Mg-In-Ga compound MgIn₆Ga in #123 by DFT-r2SCAN => ħω_p (intraband, unscreened) 8.08 eV, lowest unscreened intraband plasma energy over electric-field directions 8.00 eV, first (lowest) plasmon energy 11.43 eV, localised surface plasmon Q factor (−ε1/ε2) for 633 nm light 2.7, solar absorptance at zero transmittance 10 %, luminous transmittance of a 10 nm thick film 13 %
CsLiPuBr₆ (cesium lithium plutonium bromide) in #163 by r2SCAN+U => abs(m_spin) on Pu (SOC) 3.83 μB, total spin mag. moment incl. SO coupling 3.86 μB per formula unit
Rb₂BaP₄O₁₂ in #82 by DFT-r2SCAN => ∂Eg/∂p 114 meV/GPa, calculated change in band gap per unit volumetric strain -2.62 eV, calculated direct-gap volume deformation potential aV -2.27 eV, bulk modulus −V(∂P/∂V) 23.1 GPa
La-Ni-Pt-Sn compound La₂NiPt₃Sn₄ in #115 by DFT-r2SCAN => 5d orbital population per Pt atom (occupied states) 9.0, mean energy of the filled platinum 5d states measured from the Fermi level -3.68 eV, 5s orbital population per Sn atom (occupied states) 1.4, mean energy of the filled tin 5s states measured from the Fermi level -7.94 eV, 5p orbital population per Sn atom (occupied states) 2.8, mean energy of the filled tin 5p states measured from the Fermi level -3.31 eV
ScTeSe4 in C2/m by r2SCAN+rVV10 => spectral reflectance R(λ) at 450 nm 41 %, spectral reflectance R(λ) at 550 nm 37 %, spectral reflectance R(λ) at 633 nm 35 %, spectral reflectance R(λ) at 650 nm 33 %
VW5Mo4 in P4/mmm by DFT-r2SCAN => average imaginary part of the interband relative permittivity (800–2500 nm) 33
LaSc4S6 in Cmcm by DFT-r2SCAN => spectral reflectance R(λ) at 450 nm 15 %, spectral reflectance R(λ) at 550 nm 8 %, spectral reflectance R(λ) at 633 nm 20 %, spectral reflectance R(λ) at 650 nm 25 %
Pr-Pd-In compound PrPdIn in #189 by DFT-r2SCAN => 5d orbital population per Pr atom (occupied states) 2.1, mean energy of the filled praseodymium 5d states measured from the Fermi level -2.14 eV, 4d orbital population per Pd atom (occupied states) 9.3, mean energy of the filled palladium 4d states measured from the Fermi level -3.22 eV, 5s orbital population per In atom (occupied states) 1.2, mean energy of the filled indium 5s states measured from the Fermi level -5.62 eV
Heusler Ru2TaAl in Fm-3m by DFT-r2SCAN => bulk modulus K 261 GPa
Sr₂PdPtN (strontium palladium platinum nitride) in #123 by DFT-r2SCAN => spectral reflectance R(λ) at 450 nm 50 %, spectral reflectance R(λ) at 550 nm 53 %, spectral reflectance R(λ) at 633 nm 52 %, spectral reflectance R(λ) at 650 nm 53 %
La12Co5Ni in C2/m by r2SCAN+rVV10 => maximum ρλ over the transport axes 31.6 ×10⁻¹⁶ Ω m², spin polarization of the current -4 %
LaVSe4 in P-1 by r2SCAN+rVV10 => atomic volume 29 Å^3/atom
Sc3CO2 in Immm by DFT-r2SCAN => hyperbolic window width 0.00 eV, average imaginary part of the interband relative permittivity (800–2500 nm) 2.1
NaAgSiF6 in P312 by DFT-HSE06 => calculated band gap 5.1 eV
Cs4ZnSb2 in R-3m by r2SCAN+rVV10 => m*_DOS (electrons) 0.30 m₀, effective density of states in the conduction band at 300 K 4.1e+18 per cm³, splitting between the lowest and second-lowest conduction bands 0.76 eV, effective mass (holes) 1.6 m₀, mh* (DOS) 3.2 m₀, hole effective density of states (Nv) at 300 K 1.4e+20 per cm³
Hg₃USe₂Cl₆ in #12 by DFT-HSE06 => calculated band gap 2.4 eV
Cu-Au-Ga compound CuAu₅Ga₄ in #12 by DFT-r2SCAN => electric field gradient (EFG) Vzz at copper nuclei 2.87 ×10²¹ V/m², Cu quadrupolar asymmetry parameter ηQ 0.68, modulus of the copper nuclear quadrupole coupling e²Qq/h 15.3 MHz, highest Cu NQR frequency 8.20 MHz
Ca-Mg-Pd compound Ca₃MgPd₄ in #123 by DFT-r2SCAN => bulk modulus K 67 GPa
Cu₃Ti(PO₄)₄ in #6 by DFT-r2SCAN => effective hole mass parallel to b 1.0 m₀, effective hole mass along the crystallographic c axis 12 m₀
La₆Sb₃Se₂S in #12 by r2SCAN+rVV10 => imaginary part of the interband dielectric function at 0.5 eV 20, imaginary part of the interband dielectric function at 0.75 eV 5.6, imaginary part of the interband dielectric function at 1 eV 2.5, imaginary part of the interband dielectric function at 1.25 eV 1.4, imaginary part of the interband dielectric function at 1.5 eV 1.7, imaginary part of the interband dielectric function at 2 eV 5.2
ZrFe₃Si₂ (zirconium iron silicide) in #12 by DFT-r2SCAN => Bader volume averaged over Zr sites 13.9 Å3, Bader volume averaged over Fe sites 12.5 Å3, Bader volume averaged over Si sites 15.5 Å3
Pd-Ga compound Pd₅Ga₆ in #71 by DFT-r2SCAN => ħω_p (intraband, unscreened) 4.91 eV, lowest unscreened intraband plasma energy over electric-field directions 4.50 eV, first (lowest) plasmon energy 13.47 eV, localised surface plasmon Q factor (−ε1/ε2) for 633 nm light 0.54, solar absorptance at zero transmittance 34 %, luminous transmittance of a 10 nm thick film 29 %
La3Ir2Pt2Si4 in Immm by DFT-r2SCAN => La 5d PDOS at EF (states/eV/La atom) 0.86, La 4f PDOS at EF (states/eV/La atom) 0.095, Ir 5d PDOS at EF (states/eV/Ir atom) 0.26, Pt 5d PDOS at EF (states/eV/Pt atom) 0.28, Si 3p PDOS at EF (states/eV/Si atom) 0.47
scandium chloride in #148 by r2SCAN+rVV10 => Pugh ratio (K/G) 1.77, speed of sound (longitudinal) 3.51 km/s, shear wave velocity 1.99 km/s, Debye sound velocity vD 2.21 km/s, Debye temperature (ΘD) 224 K, κ_min 0.48 W m⁻¹ K⁻¹